Computed values

We ran HSE06 on r²SCAN+rVV10 geometries on HfS2 (P-3m1) with Nb on 11.1% of the Hf sites (1.7×10²¹ cm⁻³) (bulk layered crystal, periodic array of neutral dopants, at the undoped r2SCAN+rVV10 lattice, no spin-orbit coupling) (remark: not checked against measurements) and found that its computed bandgap of the undoped material is 1.851 eV.
We ran LAK on r²SCAN geometries on F-43m BP with [C_B] = 2.7×10²¹ cm⁻³ (6.25% of B sites) (neutral dopants arranged periodically, fixed undoped r2SCAN cell, without spin-orbit interaction) (remark: not checked against measurements) and found that its computed bandgap of the undoped material is 1.768 eV.
When InAlP2 (P-4m2) with C on 6.25% of the Al sites (6.8×10²⁰ cm⁻³) (ordered alloy, periodic array of neutral dopants, at the undoped r2SCAN lattice, site symmetry m, no spin-orbit coupling) is calculated with DFT (r2SCAN) (remark: not checked against measurements), the computed bandgap of the undoped material is 1.920 eV.
When zirconium-doped cubic SrTiO3 (space group Pm-3m), 12.5% Ti-site substitution, 2.1×10²¹ cm⁻³ (neutral dopants arranged periodically, fixed undoped r2SCAN cell, without spin-orbit interaction) is calculated with HSE06 on r²SCAN geometries (remark: not checked against measurements), the computed bandgap of the undoped material is 3.307 eV.
We ran DFT (r2SCAN) on GaP (F-43m) with S replacing 1.56% of the P atoms (3.9×10²⁰ cm⁻³) (neutral dopants arranged periodically, fixed undoped r2SCAN cell, without spin-orbit interaction) (remark: not checked against measurements) and found that its computed bandgap of the undoped material is 1.851 eV.